DFT results

r²SCAN on r²SCAN+rVV10 geometries run on Se-doped 2H-MoS2 (P63/mmc) with 2.08% of S sites substituted (7.7×10²⁰ cm⁻³), bulk layered crystal, periodic array of neutral dopants, at the undoped r2SCAN+rVV10 lattice, no spin-orbit coupling (remark: not checked against measurements) finished: undoped-host energy of the K conduction-band valley measured from the conduction band minimum = 0.064 eV, doping-induced change in the K conduction-valley energy relative to the CBM = 0.020 eV